{"formula": "(101) face of alpha-cristobalite SiO2 carrying 4.9 hydroxyls per square nanometre as single silanols", "case": "C atom (in C7H12NOZr; bonded to 3 H and N; one of 2 alike) of the adsorbed product of the step O-Zr(C5H5)(NMe2)2* + H2O → O-Zr(C5H5)(NMe2)(OH)* + HNMe2 (earlier: ZrCp(NMe2)3 binds at O-H and loses NMe2 as HNMe2), adsorption density 0.61 nm⁻²", "xc": "PBEsol ΔSCF on r2SCAN+rVV10 geometries", "remark": "its lab check passed, but had no case like this; the product may have lower forms", "C 1s core ionization energy (relative to the vacuum level of the surface with no adsorbate, calibrated using one experimental peak) [eV]": 291.04}
{"formula": "Ru(0001), with a full layer of H in fcc hollows", "case": "C atom (bonded to 2 H and 2 C; one of 2 alike) of intact adsorbed 3-hexyne, coverage 0.99 per nm²", "xc": "RPBE ΔSCF on r2SCAN+rVV10 geometries", "remark": "its lab check passed, but had no case like this; at best metastable, as a reacted form is lower; a bond of the surface opens", "Fermi-referenced C 1s XPS binding energy calibrated to a single measured peak [eV]": 284.51}
{"formula": "hydroxylated monoclinic HfO2(-111), with 2.3 terminal OH and 2.3 bridging OH per nm²", "case": "C atom (in C4H12HfN2; bonded to 3 H and N; one of 4 alike) of the adsorbed product of the step O-H* + O-Hf(NMe2)3* → (O)2Hf(NMe2)2* + HNMe2 (earlier: Hf(NMe2)4 binds at O-H and loses NMe2 as HNMe2), coverage 0.76 per nm²", "xc": "HSE06 ΔSCF on r2SCAN+rVV10 geometries", "remark": "its lab check passed, but had no case like this; the product may have lower forms", "C 1s core ionization energy (relative to the vacuum level of the surface with no adsorbate, calibrated using one experimental peak) [eV]": 290.48}